First-principles data

Formula; Space group; System; Method; Remark; Result
TaMoN2; P63/mmc; -1.5% biaxial strain in the (10-10) plane; r2SCAN meta-GGA; -; "DOS within ~0.2 eV of EF 0.250 states/eV per atom; strain energy Es 12.37 meV/atom; mean in-plane stress σ∥ (positive = tensile) -12.70 GPa"
tetragonal AgPb4O4Cl; P4/n; under biaxial strain of -0.75% in the (001) plane; rev-vdW-DF2; -; ε⊥ (normal to the (001) plane) 0.380 %
KNa2AuO2; Imm2; -; MACE-MPA-0 (machine-learned potential); -; softest optical mode frequency at q = 0 (negative if unstable) -45.75 cm^-1
InGaS2; R3m; +2% biaxial strain in the (0001) plane; MACE-MPA-0+D3(BJ) (machine-learned potential); without LO-TO splitting; highest phonon wavenumber at q = 0 (without LO–TO splitting) 307 cm^-1
In2AuSb3; P-3m1; -; r2SCAN meta-GGA; -; volume 26.7 A^3/atom
tetragonal Bi2ScAlO6; P4/mmm; at 3 gigapascals; DFT (PBEsol); doubtful; orientationally averaged effective hole mass (harmonic average) 1.496 m₀
rhombohedral Al8BGe5; R-3m; -; DFT (PBE); doubtful: it includes the strain energy of another functional's geometry; ΔEf 0.21 eV/atom
soda niter (NaNO3); -; under biaxial strain of -1% in the (0001) plane; PBE+D3; -; softest optical mode frequency at q = 0 (negative if unstable) 49.57 cm^-1